Simulation summary

Formula & Symmetry & lab value & Method & Result \\
\hline
tetragonal MnPt4Cu4 & No. 139 & - & r²SCAN & plasma frequency 5.87 eV; Fermi-surface rms average of vF 5.92 ×10⁵ m/s; λ × ρ0 9.58 ×10⁻¹⁶ Ω m²; lowest Drude plasma frequency 5.62 eV; max. plasma freq. 6.36 eV; electrical resistivity times electron mean free path (ρ·λ) for transport along the best axis 8.08 ×10⁻¹⁶ Ω m² \\
orthorhombic Y4RuTe3 & No. 65 & - & r2SCAN+rVV10 & average QTAIM atomic volume of Y 16.9 Å³; average QTAIM atomic volume of Ru 35.2 Å³; average QTAIM atomic volume of Te 41.0 Å³ \\
monoclinic Ag2FeSbO6 & No. 14 & - & r2SCAN+U shifted to the HSE06 gap & 589 nm refractive index for polarization 5° off the c-axis 2.73; refractive index at 589 nm nearly parallel to a* 2.73; RI at 589 nm (along b) 3.37 \\
monoclinic NaTl3Pu2Se6 & No. 12 & - & r2SCAN+rVV10 & maximum sphere-projected spin moment 4.24 μB \\
ScFe12 & I4/mmm & - & r²SCAN & Sc local moment -0.61 μB \\
Au4ZnGa2 & R-3m & - & r²SCAN & calculated energy gap 0.00 eV \\
orthorhombic Y2MgCu2 & No. 71 & - & r²SCAN & average partial charge on yttrium by Bader partitioning 1.45 e; average partial charge on magnesium by Bader partitioning 1.08 e; average partial charge on copper by Bader partitioning -1.99 e \\
monoclinic MgAl4O7 & No. 15 & - & r²SCAN & electric field gradient Vzz at Mg -0.95 ×10²¹ V/m²; EFG asymmetry parameter η at the Mg site 0.33; abs(CQ) for Mg 4.59 MHz; Mg NQR frequency ν_NQR (highest line) 1.35 MHz \\
Ag3SiCl2F6 & C2/m & - & r²SCAN & g(EF) 0.31 per eV per atom \\
orthorhombic In5Sb & No. 38 & - & r²SCAN & intensity reflection coefficient at 450 nm 81 %; intensity reflection coefficient at 550 nm 82 %; intensity reflection coefficient at 633 nm 82 %; intensity reflection coefficient at 650 nm 82 % \\
monoclinic C6H4CuN6O4 & No. 12 & - & r2SCAN+rVV10 & NV (300 K) 1e+21 per cm³; spacing between the uppermost valence band and the next one of like spin 0.43 eV \\
tetragonal SrMgZnSn2 & No. 119 & - & r²SCAN & plasma frequency 2.65 eV; Fermi-surface rms average of vF 5.28 ×10⁵ m/s; λ × ρ0 40.1 ×10⁻¹⁶ Ω m²; lowest Drude plasma frequency 2.51 eV; max. plasma freq. 2.71 eV; electrical resistivity times electron mean free path (ρ·λ) for transport along the best axis 39.2 ×10⁻¹⁶ Ω m² \\
rhombohedral KBO2 & No. 167 & - & r²SCAN & 3p orbital population per K atom (occupied states) 6.0; potassium 3p band centre (filled states only, valence band top at zero) -11.50 eV; 2p orbital population per B atom (occupied states) 1.1; boron 2p band centre (filled states only, valence band top at zero) -4.75 eV; 2p orbital population per O atom (occupied states) 5.0; oxygen 2p band centre (filled states only, valence band top at zero) -2.74 eV \\
monoclinic MoF5 & No. 12 & - & r2SCAN+U+rVV10 & average QTAIM atomic volume of Mo 9.1 Å³; average QTAIM atomic volume of F 14.2 Å³ \\
trigonal In2Te3 & No. 164 & In2Te3 (high-temperature, sphalerite, F-43m): band gap 1.04 eV (298 K) & r2SCAN+rVV10 & calculated energy gap 0.00 eV \\
tetragonal TaGa2Al & No. 139 & - & r²SCAN & density of states at the Fermi energy including spin-orbit interaction 0.14 per eV per atom \\